Computed values

We ran HSE on Ag2ZnI4 in No. 111 and found that its calculated E_gap is 3.07 eV.
We ran DFT-LDA on NaMgBN2 in No. 119 (-0.75% uniaxial deformation along [001]) and found that its calculated E_gap is 1.75 eV.
We ran LAK on In4PAsSb2 in Pmm2 and found that its calculated E_gap is 0.38 eV.
When NbPtAl2 in No. 123 (+1.5% uniaxial deformation along [001]) is calculated with GGA-PBEsol, the calculated E_gap is 0.00 eV.
When In4As3Bi in No. 215 is calculated with r2SCANh, the calculated E_gap is 0.00 eV.
We ran HSE on BaPbBiTaO6 in No. 8 (remark: doubtful: this method may have relaxed the cell to another structure than the given one) and found that its calculated E_gap is 3.72 eV.
When Al3As2Sb in No. 156 (biaxially strained by +2% in the (0001) plane) is calculated with MS2, the calculated E_gap is 1.23 eV.
We ran HSE on GaSbO4 in No. 12 and found that its calculated E_gap is 3.32 eV.